First-principles data

CdZr(BO3)2 [#148] was studied in DD-r²SCANH with spin-orbit coupling, where its calculated band gap E_g equals 7.27 eV.
Within hybrid DFT (HSE06), RbVB2O6 [#9] is found to have a calculated band gap E_g of 4.06 eV.
Within r²SCAN+rVV10, SbB4As3O16 [#82] is found to have a calculated band gap E_g of 4.45 eV.
BaHfS3 [Pnma] was studied in DFT (r2SCAN), where its calculated band gap E_g equals 1.18 eV.
Within DFT (r2SCAN), BaRe2O8 [#87] is found to have a calculated band gap E_g of 4.68 eV.
CsKNa2Te2 [#99] was studied in hybrid DFT (HSE06), where its calculated band gap E_g equals 2.74 eV.
TlSbF6 [R-3] was studied in G0W0 with spin-orbit coupling, where its calculated band gap E_g equals 7.79 eV.
K4Po3 [#186] was studied in hybrid DFT (HSE06), where its calculated band gap E_g equals 1.12 eV.
Within hybrid DFT (HSE06), Ca2ScAsO6 [#148] is found to have a calculated band gap E_g of 5.52 eV.
Li2CaGeO4 [#121] was studied in hybrid DFT (HSE06), where its calculated band gap E_g equals 6.17 eV.
KNaBe2F6 [#8] was studied in hybrid DFT (HSE06), where its calculated band gap E_g equals 8.96 eV.
Na7TaAs4 [#31] was studied in hybrid DFT (HSE06), where its calculated band gap E_g equals 1.87 eV.
BaNb7O9 [#123] was studied in DFT (r2SCAN), where its calculated band gap E_g equals 0.00 eV.
Within DFT (r2SCAN), NbGa2Al [#139] is found to have a calculated band gap E_g of 0.00 eV.
Li2ClF3 [#12] was studied in DD-r²SCANH, where its calculated band gap E_g equals 5.95 eV.
Cs4K2(O2)3 [#38] was studied in DFT (r2SCAN), where its calculated band gap E_g equals 2.63 eV.
Sr3PbS4 [#139] was studied in hybrid DFT (HSE06), where its calculated band gap E_g equals 2.21 eV.
Within DFT (r2SCAN), RbPt4Ge3 [#123] is found to have a calculated band gap E_g of 0.00 eV.
TaNiTe2 [#53] was studied in r²SCAN+rVV10, where its calculated band gap E_g equals 0.00 eV.
Within HSE06+D3, Li2Be2Se3 [#166] is found to have a calculated band gap E_g of 3.39 eV.
Within hybrid DFT (HSE06), NaHoTi2O6 [#6] (remark: 4f levels left out) is found to have a calculated band gap E_g of 4.06 eV.
ZnSb2O3Cl2 [#62] was studied in hybrid DFT (HSE06), where its calculated band gap E_g equals 5.01 eV.
CuAlSn2P4 [#121] was studied in DD-r²SCANH with spin-orbit coupling, where its calculated band gap E_g equals 1.05 eV.
RaCaSb [I4/mmm] was studied in DFT (PBEsol), where its calculated band gap E_g equals 0.00 eV.